PBEsol run on interstitial carbon impurity at the asymmetric Σ75 (3 -4 0)/(2 -11 10) grain boundary with 52.2° misorientation in RuAl (CsCl structure), site ranked 113 of 125 by stability with a machine-learned interatomic potential (1 = most stable), 0.75 solute atoms/nm² (remark: not checked against measurements) finished: segregation energy with the solute's ground-state site in bulk RuAl taken as zero (negative when bound) = 1.22 eV
binary-encounter-Bethe (BEB) theory on Hartree-Fock orbitals with an ωB97M-V threshold run on gaseous TiH2F2, name: difluorodihydridotitanium (remark: not checked against measurements; Hartree-Fock's electronic state may differ from DFT's) finished: rate coefficient for ionization by electron impact (Maxwell–Boltzmann distribution, k_BT_e = 2 eV) = 4.6e-17 m³/s, rate coefficient for ionization by electron impact (Maxwell–Boltzmann distribution, k_BT_e = 3 eV) = 5.4e-16 m³/s, rate coefficient for ionization by electron impact (Maxwell–Boltzmann distribution, k_BT_e = 5 eV) = 4.6e-15 m³/s, rate coefficient for ionization by electron impact (Maxwell–Boltzmann distribution, k_BT_e = 10 eV) = 3e-14 m³/s
r²SCAN on r²SCAN+rVV10 geometries run on bare, unpassivated (0001) surface of the α polymorph of Al2O3, surface O atom (bonded to 2 Al, and to Mo of the adsorbate; 0.4 Å above the adsorbate-free surface's top heavy atom) beside reacted MoF6 (split into F4Mo (on Al and O) and 2 × F (on Al)), surface coverage 0.73 nm⁻² (remark: other products may be lower) finished: atoms-in-molecules (AIM) charge on O in the ground state = -1.21 e
HISS run on N-for-O substitution in amorphous Ga-Zn oxide with 5 Ga to every 1 Zn, for EF at the conduction band minimum and ½N2 and ½O2 reservoirs, at the oxygen site formerly bound to gallium at 1.86, 1.89 and 1.98 Å (remark: a learned potential made the glass; not checked against measurements, and a related check on crystals missed; a single hole may be bound too weakly; one site in one model; may include the glass's own relaxation) finished: defect formation energy, q = 0 = 4.49 eV